Q: What does GGA-PBEsol give for Fe2W2ScLa (No. 53) ((2+2) SL)?
A: The average distance from La to its 16 nearest neighbors is 3.144 Å.

Q: What does HSE06+D3 give for a sheet of SiS2?
A: The computed energy band gap is 2.31 eV.

Task: estimate the r2SCAN-L result for CdZnFr2As2 (No. 187) ((1+1) SL).
Answer: volume per atom 34.4 Å³/atom

Task: estimate the MACE-MPA-0 (machine-learned potential) result for Zn2GdGe2 (No. 139).
Answer: volume per atom 19.1 Å³/atom

Q: What does vdW-DF-cx give for PtYSiGe (No. 38) ((1+1) SL)?
A: The average DOS within approximately ±0.4 eV of the Fermi level is 0.332 states/eV per atom.

Task: estimate the GGA-PBEsol result for Ba2Cu2BiAs (P-3m1) (2 + 2 superlattice).
Answer: average DOS within approximately ±0.4 eV of the Fermi level 0.280 states/eV per atom

Q: What does DFT-LDA give for GaAl2WHf2 (No. 12) (remark: doubtful: it includes the strain energy of another functional's geometry)?
A: The heat of formation is -0.34 eV per atom.

Task: estimate the GGA-PBEsol result for BeHgSiGeAs4 (I-4) (3 + 3 superlattice).
Answer: heat of formation -0.05 eV per atom